{"formula": "bare m-ZrO2(-111) surface", "case": "surface Zr atom (bonded to 6 O, and to Cl of the adsorbate; 1.3 Å below the adsorbate-free surface's top heavy atom; one of 3 alike) beside reacted SiMe2Cl2 (split into C2H6ClSi (on O and Zr) and Cl (on Zr)), coverage = 0.75/nm2", "xc": "r2SCAN ΔSCF on r2SCAN+rVV10 geometries", "remark": "its lab check passed, but had no case like this; its calibration, in a metal, may not carry over; other products may be lower; less sure for a transition metal in a compound", "Zr 3d5/2 core-level binding energy (CLBE, from the surface's pre-adsorption vacuum level, aligned to one measured peak) [eV]": 186.81}